LDA run on ω-Zr (P6/mmm), (0001) surface, 14.7 Å film finished: vacuum work function = 3.7 eV; vs experiment: Zr (P63/mmc): work function 3.93 eV (mean of literature values)
PET-OMat-S+D3(BJ) (machine-learned potential) run on Zr3Si2GeN8 (C2) finished: highest Gamma-point phonon wavenumber of the calculated cell = 909.0 cm^-1
revPBE run on NbTiSi4 (Amm2) finished: average DOS within approximately ±0.4 eV of the Fermi level = 0.394 states/eV per atom
PBE run on Pb2Cs2Cl3IBr2 (Pmm2) (remark: doubtful: it includes the strain energy of another functional's geometry) finished: enthalpy of formation = -1.6 eV/atom